1. bilayer PdCl₂: r2SCAN+rVV10 (remark: this method failed a lab check: normal stiffness) interfacial normal stiffness 53.5 GPa/nm
2. Pm-3m Ni3Si(100) on P-6m2 ZrTe(10-10): r2SCAN+rVV10 ideal work of separation (W_sep) 2.17 J/m², shortest film–substrate distance 2.36 Å, contact potential difference (CPD) 0.43 eV
3. Fm-3m VN(100) on Fm-3m GeTe(100): r2SCAN+rVV10 (remark: this method failed a lab check: work of separation) ideal work of separation (W_sep) 0.98 J/m²
4. Pbcn W2C(101) on P-3m1 HfS2(0001): r2SCAN+rVV10 shortest film–substrate distance 2.39 Å, interface dipole potential -1.08 eV
5. P4̄2₁m BaSe₃(001)/Fm3̄m CaO(100) interface: r2SCAN+rVV10 with HSE06 band edges valence-band edge of BaSe₃ above that of CaO -0.53 eV, conduction-band edge of BaSe₃ above that of CaO -3.98 eV
6. Pm3̄n Nb₃Ge(110)/Pm3̄m CoGa(110) interface: r2SCAN+rVV10 ideal work of separation (W_sep) 4.06 J/m², shortest film–substrate distance 2.48 Å, contact potential difference (CPD) -1.26 eV
7. P6₃/mmc InGaO₃(112̄0)/Imma Zn₂SnO₄(001) [spinel (100)] interface: r2SCAN+rVV10 ideal work of separation (W_sep) 1.86 J/m², shortest film–substrate distance 2.01 Å, interface dipole potential -0.33 eV
8. P6₃/mmc Li₃As(101̄0)/Pnma GeSe(100) interface: r2SCAN+rVV10 with HSE06 band edges valence-band edge of Li₃As above that of GeSe 0.19 eV, conduction-band edge of Li₃As above that of GeSe -0.06 eV
9. Al(111) on TiAl-ended Ti3AlN(001) (antiperovskite structure): r2SCAN+rVV10 film–substrate separation 2.17 Å
10. amorphous Hf0.5Mg0.5O1.29N0.14 on GaN: r2SCAN meta-GGA (remark: a learned potential made the glass) dielectric layer mass density 6.862 g/cm3, optical permittivity of the dielectric 3.842
11. Fd3̄m Gd₂Ti₂O₇(110)/Fd3̄m Bi₂Sn₂O₇(110) interface: r2SCAN+rVV10 ideal work of separation (W_sep) 2.52 J/m², shortest film–substrate distance 1.96 Å, interface dipole potential -0.67 eV
12. P3̄m1 SnSe₂(0001)/P2₁/c La₂SiO₅(010) interface: r2SCAN+rVV10 with HSE06 band edges valence-band edge of SnSe₂ above that of La₂SiO₅ 0.57 eV, conduction-band edge of SnSe₂ above that of La₂SiO₅ -4.40 eV
13. I4/mmm Cs₂HgO₂(101)/Cc Ga₂Se₃(010) interface: r2SCAN+rVV10 with HSE06 band edges valence-band edge of Cs₂HgO₂ above that of Ga₂Se₃ -0.09 eV, conduction-band edge of Cs₂HgO₂ above that of Ga₂Se₃ 1.27 eV
14. S_Si at the A-type CoSi₂/Si(111) interface, 1.95×10¹⁴ per cm²: HSE06 hybrid DFT (remark: a nearly equal site gives another shift; a lone dopant may differ; an idealized interface; the same calculation in r2SCAN failed its lab check) electron injection barrier at the contact 0.57 eV, valence-band Schottky barrier 0.59 eV
15. crystalline Ta₃HfC₄/Al₂O₃, interfacial oxygen 2 nm⁻²: r2SCAN with HSE06 band edges (remark: a learned potential made the glass; doubtful) p-type barrier height 3.42 eV
16. Fm3̄m NiO(100)/I4̄2d MgSiAs₂(001) interface: r2SCAN+rVV10 ideal work of separation (W_sep) 1.00 J/m², shortest film–substrate distance 2.02 Å, interface dipole potential -1.08 eV